Simulation summary

Calculations on the reaction PH2* → PH* + H* (decomposition of an adsorbed fragment; the group's H moves to a surface C atom that is bonded to its site) at two bonded surface atoms (C-PH2 and bare C) on otherwise H-terminated diamond(110) (1.07 nm² cell) with r2SCAN+rVV10 (remark: this method missed its lab check on barriers) yield an activation barrier of 0.74 eV and a reverse barrier of 1.39 eV.
Calculations on the reaction O-H* + O-Ti(OMe)3* → (O)2Ti(OMe)2* + MeOH (later ligand exchange; following O-H* + Ti(OMe)4 → O-Ti(OMe)3* + MeOH; the grafted Ti is bonded to one O and one OH of the surface) on hydroxylated anatase-phase TiO₂ (001), terminal OH site density 4.7 per nm² (1.28 nm² cell) with rev-vdW-DF2//r2SCAN+rVV10 (remark: r2SCAN+rVV10 missed its lab check on barriers; may be largely strain) yield an activation barrier of 0.70 eV and a reverse barrier (from the adsorbed products) of 0.03 eV.
Calculations on the reaction Mg(C5H5)2(g) → MgC5H5* + C5H5* (dissociative adsorption; MgC5H5 goes to the Ga atom and C5H5 to the P atom) at two top atoms that face each other across a trough (bare Ga and bare P) on clean (110)-oriented GaP surface (1.25 nm² cell) with RPBE//r2SCAN+rVV10 (remark: r2SCAN+rVV10 missed its lab check on barriers; the saddle covers only part of the step) yield an activation barrier (largest rise from a minimum to a saddle) of 1.37 eV, a transition-state energy (relative to the separated reactants) of 1.64 eV, a reverse barrier (from the adsorbed state) of 0.18 eV and an overall barrier (largest rise from any state to a later one) of 1.64 eV.
Calculations on the reaction Si-H* + Si2Cl6 → Si-Si(SiCl3)Cl2* + HCl (ligand exchange on a hydrogen-ended surface; SiCl3 = trichlorosilyl) on Si(110), with one H on each top Si atom (1.25 nm² cell) with rev-vdW-DF2//r2SCAN+rVV10 (remark: not checked against measurements) yield an activation barrier (from the adsorbed state) of 2.32 eV, a transition-state energy (relative to the separated reactants) of 1.90 eV, a reverse barrier (from the adsorbed products) of 1.53 eV and an overall barrier (largest rise from any state to a later one, desorption included) of 2.32 eV.
Calculations on the reaction N-H* + SbCl3 → N-SbCl2* + HCl (first ligand exchange) on β-Si₃N₄(0001) with mixed NH₂ (6.0 per nm²) and NH (6.0 per nm²) termination (1.50 nm² cell) with HSE06-D3(BJ)//r2SCAN+rVV10 (remark: r2SCAN+rVV10 missed its lab check on barriers; a higher saddle may lie on the way; no saddle was found) yield an activation barrier (from the adsorbed state) of 1.59 eV.
With r2SCAN+rVV10, we obtain for the etch step *InCl2 + Cl2(g) → *InCl2-Cl + Cl (on 1 P), where Cl is shared with In (Cl2 splitting its Cl-Cl bond; once the site has reacted with 2 Cl2) on clean (110) surface of InP (1.47 nm² cell) (remark: not checked against measurements; a barrierless path may exist; a higher saddle may lie on the way; a lower path may exist; the reference surface relaxed to a lower form; the saddle covers only a later part of the step) an activation barrier (from the start of the path) of 0.95 eV and a transition-state energy (relative to the separated reactants) of -2.58 eV.
With HSE06-D3(BJ)//r2SCAN+rVV10, we obtain for the reaction O-Cu(dmap)* + N2H4 → O-Cu(NHNH2)* + Hdmap (co-reactant's ligand exchange; following O-H* + Cu(dmap)2 → O-Cu(dmap)* + Hdmap; the grafted Cu is bonded to one O and one OH of the surface; dmap = 1-dimethylamino-2-propoxo) on α-cristobalite SiO₂(101) with 4.9 single Si-OH groups per nm² (1.63 nm² cell) (remark: r2SCAN+rVV10 missed its lab check on barriers; a lower path may exist; the reference surface relaxed to a lower form) an activation barrier (from the adsorbed state) of 1.24 eV, a transition-state energy (relative to the separated reactants) of 0.33 eV, a reverse barrier (from the adsorbed products) of 0.26 eV and an overall barrier (largest rise from any state to a later one, desorption included) of 1.99 eV.
With r2SCAN on r2SCAN+rVV10 geometries, we obtain for the reaction Si-O + NH3 → Si-NH2 + H-O of one molecule with one Si-O bond in Hf₂Si₂O₅N₂ in non-crystalline form (at the bond with the lowest transition state found) (remark: barely checked against measurements; a learned potential made the glass; probably about 0.2 eV too low, to judge by coupled cluster on molecules; the search is unsure in glasses with a metal; includes the molecule's move from another atom, where it may react more easily) an activation barrier (from the molecule's lowest state beside the bond) of 1.93 eV.
With HSE06-D3(BJ)//r2SCAN+rVV10, we obtain for the ligand transfer F* + AlCl(CH3)2 → CH3* + AlFCl(CH3), which hands CH3 to a top Sc atom (originally bonded to 6 F) on six-coordinated surface site of ScF₃(100) (1.62 nm² cell) (remark: r2SCAN+rVV10 missed its lab check on barriers; a higher saddle may lie on the way) an activation barrier (from the start of the path) of 0.70 eV, a transition-state energy (relative to the separated reactants) of -1.53 eV and a reverse barrier (from the adsorbed state) of 0.63 eV.
Calculations on the etch step *GaCl + Cl2(g) → *GaCl-Cl + Cl (on 1 N), where Cl is shared with Ga (Cl2 splitting its Cl-Cl bond; once the site has reacted with 1 Cl2) on bare GaN(10-10) (0.99 nm² cell) with HSE06-D3(BJ)//r2SCAN+rVV10 (remark: not checked against measurements; a barrierless path may exist; a higher saddle may lie on the way; a lower path may exist; the saddle covers only a later part of the step) yield an activation barrier (from the start of the path) of 0.61 eV and a transition-state energy (relative to the separated reactants) of -2.35 eV.
With rev-vdW-DF2//r2SCAN+rVV10, we obtain for the ligand transfer F* + Zn(CH3)2 → CH3* + ZnF(CH3), which hands CH3 to a top Al atom (originally bonded to 5 F) on α-AlF3(01-12) at its fivefold site (1.92 nm² cell) (remark: r2SCAN+rVV10 missed its lab check on barriers; no saddle was found) an activation barrier (from the adsorbed state) of 2.45 eV.
With r2SCAN+rVV10, we obtain for the etch step I2(g) → I (on its neighbour I) + I (on the site's own Ge), with the surface's Ge-I parted (the first reaction of I2 near the Ge-Ge back bond of (*Ge)GeI3; once the site has reacted with 2 HI) on Ge(111), with one H on each top Ge atom (1.25 nm² cell) (remark: this method missed its lab check on barriers; another bond may react more easily) an activation barrier (from the adsorbed state) of 0.91 eV, a transition-state energy (relative to the separated reactants) of 0.25 eV and a reverse barrier of 0.87 eV.
Calculations on the reaction O-GaMe2* + H2O → O-GaMe(OH)* + CH4 (co-reactant's ligand exchange; following O-H* + GaMe3 → O-GaMe2* + CH4; the grafted Ga is bonded to one O and one OH of the surface) on hydroxylated α-Al₂O₃(0001) slab carrying 15.3 bridging OH groups per square nanometre (1.37 nm² cell) with r2SCAN+rVV10 (remark: this method missed its lab check on barriers) yield an activation barrier (from the adsorbed state) of 1.14 eV, a transition-state energy (relative to the separated reactants) of 0.36 eV and a reverse barrier (from the adsorbed products) of 1.42 eV.
With ωB97M-V//r2SCAN+rVV10, we obtain for the etch step *Hf + *OH + HF(g) + NH3(g) → *Hf-F + H2O(g) + NH3(g) (HF turning OH into H2O, with NH3 as the proton's relay) on amorphous HfO₂ with a surface OH concentration of 6.7 × 10¹⁴ cm⁻² (1.19 nm² cell) (remark: not checked against measurements; a higher saddle may lie on the way; one patch of a glass that a learned potential made; the saddle covers only a later part of the step) an activation barrier (from the start of the path) of 0.04 eV and a transition-state energy (relative to the separated reactants) of -1.33 eV.
With rev-vdW-DF2//r2SCAN+rVV10, we obtain for the etch step *In + *AsH2 + HF(g) → *In-F + AsH3(g) (HF turning AsH2 into AsH3; once the site has reacted with 2 HF) on bare InAs(110) slab (1.57 nm² cell) (remark: not checked against measurements; a higher saddle may lie on the way; the saddle covers only a later part of the step) an activation barrier (from the adsorbed state) of 0.29 eV, a transition-state energy (relative to the separated reactants) of -0.30 eV and an overall barrier (largest rise from any state to a later one, desorption included) of 1.05 eV.
With rev-vdW-DF2//r2SCAN+rVV10, we obtain for the reaction O-H* + Ga(tBu)3 → O-Ga(tBu)2* + isobutane (first ligand exchange) on hydroxylated beta-Ga₂O₃ (010) surface with 5.8 terminal and 5.8 bridging OH groups per square nanometre (1.37 nm² cell) (remark: r2SCAN+rVV10 missed its lab check on barriers; a lower path may exist) an activation barrier (from the adsorbed state) of 0.93 eV, a transition-state energy (relative to the separated reactants) of 0.02 eV, a reverse barrier (from the adsorbed products) of 2.27 eV and an overall barrier (largest rise from any state to a later one, desorption included) of 0.93 eV.
Calculations on the reaction I* + H* → HI(g) (recombinative desorption) at an adatom and the nearest rest atom (Si-I and Ge-H) on Si(111)-2×2 adatom surface, otherwise clean (1.54 nm² cell) with HSE06-D3(BJ)//r2SCAN+rVV10 (remark: r2SCAN+rVV10 missed its lab check on barriers; no saddle was found) yield an activation barrier of 2.43 eV.
Calculations on the reaction SiH2Cl* + H* → SiH2* + HCl(g) (elimination from an adsorbed fragment; the group's Cl leaves with the other site's H, and its Si atom bonds to that site) at an atom of a step's edge and a top atom bonded to it (C-SiH2Cl and Si-H) on otherwise H-covered 4H-SiC(0001) with bilayer steps (2.62 nm² cell) with ωB97M-V//r2SCAN+rVV10 with a CCSD(T) cluster correction (remark: not checked against measurements; the reference surface relaxed to a lower form) yield an activation barrier of 3.22 eV.
With HSE06-D3(BJ)//r2SCAN+rVV10, we obtain for the reaction CCl4(g) → CCl3* + Cl* (dissociative adsorption; CCl3 goes to the As atom and Cl to the Ga atom) at two bonded surface atoms (bare Ga and bare As) on clean GaAs(110) (1.35 nm² cell) (remark: r2SCAN+rVV10 missed its lab check on barriers) an activation barrier (from the adsorbed state) of 0.73 eV, a transition-state energy (relative to the separated reactants) of 0.16 eV, a reverse barrier of 2.47 eV and an overall barrier (largest rise from any state to a later one) of 0.73 eV.
With r2SCAN+rVV10, we obtain for the etch step *Ta + *OH + HI(g) → *Ta-I + H2O(g) (HI turning OH into H2O) on OH-functionalized amorphous Ta₂O₅ at 4.7 OH/nm² (at a site with one Ta that starts bonded to O at 1.86, O at 1.90, O at 1.93, O at 1.97, O at 2.16 and O at 2.17 Å, 1.27 nm² cell) (remark: not checked against measurements; a higher saddle may lie on the way; one patch of a glass that a learned potential made; the saddle covers only a later part of the step; the surface is metastable, as it has a lower form) an activation barrier (from the start of the path) of 0.43 eV and a transition-state energy (relative to the separated reactants) of -0.43 eV.
With RPBE//r2SCAN+rVV10, we obtain for the reaction Ga(CH3)3(g) + NH2* → NH(Ga(CH3)2)* + CH4(g) (exchange with a surface group; the two bonds swap partners) at a surface In atom on otherwise clean InN(101̄0) surface (a neighbouring N bears H, 1.61 nm² cell) (remark: not checked against measurements; a barrierless path may exist; a higher saddle may lie on the way; a lower path may exist; the surface rearranged as it relaxed) an activation barrier (from the adsorbed state) of 1.81 eV, a transition-state energy (relative to the separated reactants) of 1.35 eV and a reverse barrier (from the adsorbed products) of 1.50 eV.
Calculations on the reaction Ti(NMe2)3* → Ti(NMe2)2* + NMe2* (further dissociation; following Ti(NMe2)4 → Ti(NMe2)3* + NMe2*; the grafted Ti is bonded to four Mo of the surface) on Mo(110) clean surface (1.12 nm² cell) with rev-vdW-DF2//r2SCAN+rVV10 (remark: not checked against measurements) yield an activation barrier of 0.63 eV and a reverse barrier of 0.25 eV.
With RPBE//r2SCAN+rVV10, we obtain for the reaction Ti(NMe2)3* → Ti(NMe2)2* + NMe2* (further dissociation; following Ti(NMe2)4 → Ti(NMe2)3* + NMe2*; the grafted Ti is bonded to four W of the surface) on W(110) clean surface (1.13 nm² cell) (remark: not checked against measurements) an activation barrier of 0.28 eV and a reverse barrier of 0.39 eV.
Calculations on the etch step *TaF + *F → TaF2(g) (the Ta is an adatom, and takes F from the terrace) on Ta(110) with 0.8×10¹⁴ cm⁻² F adsorbed on the terrace (1.23 nm² cell) with r2SCAN+rVV10 (remark: not checked against measurements; a higher saddle may lie on the way) yield an activation barrier of 0.71 eV and a reverse barrier (from the adsorbed products) of 1.05 eV.
Calculations on the reaction O-H* + GaCl3 → O-GaCl2* + HCl (first ligand exchange) on hydroxylated rutile SnO2(110), with 4.7 terminal OH and 4.7 bridging OH per nm² (1.29 nm² cell) with rev-vdW-DF2//r2SCAN+rVV10 (remark: r2SCAN+rVV10 missed its lab check on barriers; a lower path may exist; other bonds change too; sensitive to the slab's thickness) yield an activation barrier (from the adsorbed state) of 1.18 eV and an overall barrier (largest rise from any state to a later one, desorption included) of 1.32 eV.
With rev-vdW-DF2//r2SCAN+rVV10, we obtain for the reaction SbH3(g) → SbH2* + H* (dissociative adsorption; SbH2 goes to the Al atom and H to the As atom) at two bonded surface atoms (bare Al and bare As) on adsorbate-free AlAs(110) (1.36 nm² cell) (remark: r2SCAN+rVV10 missed its lab check on barriers) an activation barrier (from the adsorbed state) of 0.79 eV, a transition-state energy (relative to the separated reactants) of 0.11 eV and a reverse barrier of 0.46 eV.
Calculations on the ligand transfer O* + BF3 → O-BF2* + F*, which hands F to a top Zr atom (originally bonded to 6 O) on bare monoclinic ZrO2(-111) (1.33 nm² cell) with rev-vdW-DF2//r2SCAN+rVV10 (remark: not checked against measurements; a higher saddle may lie on the way; the ligand ends on another atom; the saddle covers only a later part of the step) yield an activation barrier (from the adsorbed state) of 0.22 eV and a transition-state energy (relative to the separated reactants) of -1.88 eV.
Calculations on the reaction SiH2Cl2 → SiH2Cl* + Cl* (dissociative adsorption) on bare Al(111) (1.10 nm² cell) with rev-vdW-DF2//r2SCAN+rVV10 (remark: r2SCAN+rVV10 missed its lab check on barriers; a higher saddle may lie on the way; a lower path may exist) yield an activation barrier (from the adsorbed state) of 1.16 eV, a transition-state energy (relative to the separated reactants) of 0.32 eV, a reverse barrier of 1.04 eV and an overall barrier (largest rise from any state to a later one) of 1.16 eV.
Calculations on the ligand transfer F* + SiCl3(CH3) → Cl* + SiFCl2(CH3), which hands Cl to a top Zr atom (originally bonded to 6 F) on β-ZrF₄ (1̄11) surface (1.80 nm² cell) with r2SCAN+rVV10 (remark: this method missed its lab check on barriers) yield an activation barrier (from the adsorbed state) of 0.97 eV, a transition-state energy (relative to the separated reactants) of 0.35 eV, a reverse barrier (from the adsorbed products) of 1.25 eV and an overall barrier (largest rise from any state to a later one, desorption included) of 0.97 eV.
Calculations on the reaction SiH2Cl2 → SiH2Cl* + Cl* (dissociative adsorption) on adsorbate-free TiN(100) (1.16 nm² cell) with rev-vdW-DF2//r2SCAN+rVV10 (remark: r2SCAN+rVV10 missed its lab check on barriers; its electronic state is in doubt) yield an activation barrier (from the adsorbed state) of 0.34 eV, a transition-state energy (relative to the separated reactants) of -1.16 eV and a reverse barrier of 0.21 eV.
Calculations on the reaction H2 → H* + H* (dissociative adsorption) on adsorbate-free AlN(101̄0) (0.93 nm² cell) with rev-vdW-DF2//r2SCAN+rVV10 (remark: r2SCAN+rVV10 missed its lab check on barriers) yield an activation barrier (from the adsorbed state) of 0.02 eV, a transition-state energy (relative to the separated reactants) of -0.20 eV and a reverse barrier of 1.05 eV.
With rev-vdW-DF2//r2SCAN+rVV10, we obtain for the etch step (*F)(*S)(*SH)ZnF → the surface without it + ZnF2(g) (ZnF2 leaving; once the site has reacted with 2 HF) on bare zinc-blende ZnS(110) (1.22 nm² cell) (remark: not checked against measurements; no saddle was found) an activation barrier of 1.23 eV.